DFT results

r2SCAN+U shifted to the HSE06 gap run on Cs₃VCl₆·4H₂O [#71] finished: threshold energy for direct absorption of 1 per micrometer = 6.10 eV, computed onset energy in excess of the band gap E_g = 2.55 eV, threshold energy for direct absorption of 10 per micrometer = 6.38 eV, coefficient of direct absorption for 589 nm light = 0.00 per μm, η_max of an ideal 0.5 μm thick solar cell (direct transitions only) = 0.0 %
r²SCAN run on Zn2In3Ga9 [Immm] finished: average QTAIM charge of Zn = 0.03 e, average QTAIM charge of In = 0.31 e, average QTAIM charge of Ga = -0.11 e
r2SCAN+rVV10 run on BaGdCuSe₂S [#63] finished: average QTAIM charge of Ba = 1.46 e, average QTAIM charge of Gd = 1.85 e, average QTAIM charge of Cu = 0.35 e, average QTAIM charge of Se = -1.20 e, average QTAIM charge of S = -1.25 e
r²SCAN run on Sr₃Au₂In [#123] finished: average QTAIM charge of Sr = 1.33 e, average QTAIM charge of Au = -1.38 e, average QTAIM charge of In = -1.23 e
HSE run on Rb₃K₄NaCl₈ [#166] finished: computed E_g = 6.33 eV
r²SCAN run on Y2Sc3Rh2 [C2/m] finished: ρλ figure of merit along the worst transport axis = 28.8 ×10⁻¹⁶ Ω m², spin polarization of the current = 24 %
r2SCAN shifted to the HSE06 gap run on Sr2Sb2O2Se3 [C2/m] finished: computed onset energy in excess of the band gap E_g = 0.12 eV, threshold energy for direct absorption of 10 per micrometer = 2.00 eV, η_max of an ideal 0.5 μm thick solar cell (direct transitions only) = 28.4 %
r²SCAN run on Na₆PdAu₂ [#166] finished: interband ε_2 at 0.5 eV = 29, interband ε_2 at 0.75 eV = 24, interband ε_2 at 1 eV = 18, interband ε_2 at 1.25 eV = 17, interband ε_2 at 1.5 eV = 13, interband ε_2 at 2 eV = 7.3
r2SCAN+rVV10 run on Ba₂YS₃ [#164] finished: G-modulus = 35.8 GPa, E-modulus = 89.9 GPa, Poisson's ratio (μ) = 0.26, density = 4.60 g/cm³, bulk modulus B = 61.5 GPa, universal anisotropy index A^U = 1.4
r2SCAN+rVV10 run on SnN₇H₁₆Se₃ [#2] finished: ΔE_f = -0.20 eV per atom
r²SCAN run on Rh₂MnGa [#225] (remark: metallic, and in good metals electrons carry most of the heat) finished: B/G ratio = 2.38, longitudinal wave speed c_L = 5.56 km s⁻¹, transverse sound velocity = 2.89 km s⁻¹, average elastic wave velocity v_m = 3.23 km s⁻¹, T_Debye = 402 K, minimum lattice thermal conductivity = 1.1 W/m-K
r2SCAN+rVV10 run on Y₃BSe₆ [#36] finished: mean atoms-in-molecules (AIM) basin volume for Y = 15.4 Å^3, mean atoms-in-molecules (AIM) basin volume for B = 7.2 Å^3, mean atoms-in-molecules (AIM) basin volume for Se = 31.7 Å^3